First-principles data

Task: estimate the optB86b-vdW result for half-Heusler HfNiSi.
Answer: lowest optical phonon at the zone centre (negative if imaginary) 240.9 cm⁻¹

Q: What does PBE give for MgCdZnTe₃ (#156)?
A: The lowest optical phonon at the zone centre (negative if imaginary) is 28.97 cm⁻¹.